Computed values

Fe replacing In near the interface of an amorphous HfO2 layer on amorphous In3GaZn2O8, site in the amorphous In3GaZn2O8 film, 0.7 Å off interface 2, CN = 6 (O) by DFT-HSE06 (remark: one site in one model; includes a wider rearrangement of the stack) -> (+1/0) charge transition level above the VBM of amorphous In3GaZn2O8 1.13 eV, (+1/0) charge transition level below the CBM of amorphous In3GaZn2O8 1.14 eV, (+1/0) charge transition level above the VBM of amorphous HfO2 1.12 eV, (+1/0) charge transition level below the CBM of amorphous HfO2 4.44 eV
O interstitial near the amorphous Al2O3/amorphous In3GaZn2O8 interface, 7.3 Å into amorphous In3GaZn2O8 from interface 2, bonded to 1 In + 1 O + 1 Zn at charge +2 and to 2 In + 2 Zn at charge -2 by DFT-HSE06 (remark: one site in one model; a metastable level; not converged with the cell's size; this method missed its lab check) -> (+2/+1) charge transition level above the VBM of amorphous In3GaZn2O8 1.09 eV, (+2/+1) charge transition level below the CBM of amorphous In3GaZn2O8 1.18 eV, (+2/+1) charge transition level above the VBM of amorphous Al2O3 1.55 eV, (+2/+1) charge transition level below the CBM of amorphous Al2O3 3.89 eV